Computed values

* unsupported 6-cation-layer (011) slab cleaved from ferroelectric o-HfO2 (Pca21), polar axis c, bare: PBEsol on r2SCAN+rVV10 geometries (remark: not checked against measurements) relative energy of the parent bulk polymorph, referenced to bulk monoclinic P21/c 60.0 meV per cation
* unsupported 2-cation-layer (001) slab cleaved from ferroelectric o-Hf0.5Zr0.5O2 (Pca21), polar axis c, Hf and Zr in alternate planes, 1×2 cell, with 1 × (O²⁻ added on the positive face and O²⁻ taken off on the negative face) per 53 Å² cell, faces named by its polarization as cut: LDA on r2SCAN+rVV10 geometries (remark: not checked against measurements) relative energy of the parent bulk polymorph, referenced to bulk monoclinic P21/c 43.9 meV per cation
* a free-standing (111) film of 5 cation layers cut from cubic P-43m ZrO2, bare, held to its symmetry: r2SCAN on r2SCAN+rVV10 geometries (remark: not checked against measurements) relative energy of the parent bulk polymorph, referenced to bulk monoclinic P21/c 112.2 meV per cation